With HSE06 hybrid DFT, we obtain for a (0001) slab of Rh2Ni3 (thickness ≈ 10 Å, indexed as {111} in the underlying cubic cell, Cu substituted for the outermost Ni) a workfunction of 4.9 eV.

With WC, we obtain for chalcopyrite CuBSe2 (remark: doubtful: it includes the strain energy of another functional's geometry) a formation enthalpy of -0.1 eV/atom.

Calculations on orthorhombic CoPd2 in No. 71 with r2SCAN meta-GGA yield a mean atomic volume of 14 A^3/atom.

With MACE-MPA-0 (machine-learned potential), we obtain for trigonal Co2PtNiCu4 in No. 156 a mean atomic volume of 12 A^3/atom.

Calculations on the (110) surface plane of monoclinic Cu7Al3 in No. 12 (7.1-Å-thick slab) with r2SCAN meta-GGA (remark: doubtful: the cells may differ in a second way, such as a distortion that only some of them made, so their differences needn't come from the stated change) yield a workfunction of 4.5 eV.

Calculations on Sr3PtAl3Sn2 in P-62m with MACE-MPA-0 (machine-learned potential) yield a VRH shear modulus G of 26.86 GPa, a VRH-averaged elastic modulus E of 68.61 GPa, an elastic tensor component C11 of 69.69 GPa, an elastic tensor component C12 of 35.38 GPa, an elastic tensor component C13 of 39.47 GPa and an elastic tensor component C33 of 102.8 GPa.

Calculations on a (100) film of ScAlGe (about 8 Å thick (on the ordered crystal's own axes), with Tl for the outermost Al) with DFT-LDA yield a workfunction of 3.5 eV.

Calculations on rhombohedral Ta2BSe2 in No. 166 with r2SCAN+D3(BJ) yield a mean atomic volume of 18 A^3/atom.

With optB86b-vdW, we obtain for hexagonal ScCu2Ga3 in No. 191 a density of states within about 0.4 eV of the Fermi energy of 0.312 states/eV per atom.

With r2SCAN+rVV10, we obtain for the (010) surface of MgCd4Se2Te3 in Cm (8.9 Å film) (remark: doubtful: it includes the strain energy of another functional's geometry) a surface energy of 0.4 J m⁻².

With HISS, we obtain for Sn at the Hf position (Sn_Hf) (12-fold site) in a sheet of HfSTe (1 out of 12) (remark: doubtful) an E_vac − E_CBM of 5.2 eV.

With LDA (VWN), we obtain for B20 nickel monosilicide a density of states within about 0.4 eV of the Fermi energy of 0.351 states/eV per atom.

Calculations on the (100) surface plane of tetragonal Sc2Pd2Sn in No. 127 (15.0-Å-thick slab) with rev-vdW-DF2 yield a workfunction of 3.7 eV.

With r2SCAN+SOC, we obtain for a neutral Ta vacancy in Ta2Nb3Ru5 in P2/m (30-atom cell, from the pure elements) (remark: doubtful: it includes the strain energy of another functional's geometry) a defect formation enthalpy ΔHf of 3.4 eV.

With r2SCAN+D3(BJ), we obtain for Ga at the Sn position (Ga_Sn) in rhombohedral SrIn2SnO6 in No. 146 (1 out of 4) a substitution energy E_sub of 2.2 eV.

Calculations on Cd at the Pd position (Cd_Pd) (site 2 of 3) in tetragonal Ca4Pd3Sb8 in No. 115 (1 out of 6) with DFT (PBEsol) yield a density of states within about 0.4 eV of the Fermi energy of 0.576 states/eV per atom.

With r2SCAN meta-GGA, we obtain for a neutral P monovacancy (V_P) (site 1 of 3) in monoclinic Al6P3AsSb2 in No. 6 (simulation box of 24 atoms) a mean outward displacement of first-shell atoms from the defect site of -0.258 Å and a maximum host-atom displacement Δr_max of 0.745 Å.

Calculations on La5Sn3Cl in P63/mcm with HISS (remark: doubtful: the average over energy may be far from the value at the Fermi level itself, and can even change the other way) yield a density of states within about 0.4 eV of the Fermi energy of 0.607 states/eV per atom.

With DFT (PBEsol), we obtain for a neutral Ti monovacancy (V_Ti) (site 1 of 2) in tetragonal Ti3Ta2NbRu6 in No. 139 (simulation box of 24 atoms) a density of states within about 0.4 eV of the Fermi energy of 0.583 states/eV per atom.

With HSE06 hybrid DFT, we obtain for the (100) surface plane of tetragonal Ag2HgSiSe4 in No. 121 (14.6-Å-thick slab) a mean distance to the closest neighbouring atom of 2.395 Å, a height difference between the highest and lowest nuclei in the film of 14.91 Å and a minimum distance between any two atoms of 2.224 Å.

With TM, we obtain for the (001) surface plane of tetragonal CuAl6 in No. 139 (13.4-Å-thick slab) (remark: doubtful) a workfunction of 4.3 eV.

With r2SCAN+D3(BJ)-ATM, we obtain for monoclinic K2HgSeTe in No. 11 an electron effective mass of 0.21 m₀.

With DFT-LDA, we obtain for tetragonal SrCrNiP2 in No. 119 a density of states within about 0.4 eV of the Fermi energy of 0.648 states/eV per atom.

Calculations on monoclinic ordered LaTe0.75S1.25 in No. 3 with HSE06 hybrid DFT yield a computed bandgap energy of 0.2 eV.